r²SCAN gives MgAu6Zn6 (P6/mmm) a real permittivity ε′ at 633 nm of -23 and an imaginary dielectric function ε2(633 nm) of 23. r²SCAN gives Ca2Ni6P3 (P-62m) a real permittivity ε′ at 633 nm of -4.4 and an imaginary dielectric function ε2(633 nm) of 20. r²SCAN gives Au8In2Sb (C2/m) a real permittivity ε′ at 633 nm of -17 and an imaginary dielectric function ε2(633 nm) of 22. r²SCAN gives Sc5Rh4Ir (P4/mmm) a real permittivity ε′ at 633 nm of -7.5 and an imaginary dielectric function ε2(633 nm) of 11. r2SCAN+rVV10 gives Nb2S (P4/nmm) a real permittivity ε′ at 633 nm of -0.84 and an imaginary dielectric function ε2(633 nm) of 20. r²SCAN gives Zr4AuC2Bi (P-6m2) a real permittivity ε′ at 633 nm of -0.14 and an imaginary dielectric function ε2(633 nm) of 18. r²SCAN predicts that BaAg6As2 (P4/mmm) has a real permittivity ε′ at 633 nm of -2.0 and an imaginary dielectric function ε2(633 nm) of 9.2. r²SCAN predicts that Y6Ir2Sn (Immm) has a real permittivity ε′ at 633 nm of 1.2 and an imaginary dielectric function ε2(633 nm) of 19. r²SCAN predicts that Mg9InAl2 (P4/mmm) has a real permittivity ε′ at 633 nm of -28 and an imaginary dielectric function ε2(633 nm) of 19. r²SCAN predicts that EuPt2Si2 (I4/mmm) has a real permittivity ε′ at 633 nm of -8.4 and an imaginary dielectric function ε2(633 nm) of 11. r²SCAN gives Ti5Sn3Si (P63/mcm) a real permittivity ε′ at 633 nm of 0.77 and an imaginary dielectric function ε2(633 nm) of 19. r²SCAN predicts that ScNi6Zn6 (Immm) has a real permittivity ε′ at 633 nm of -11 and an imaginary dielectric function ε2(633 nm) of 17.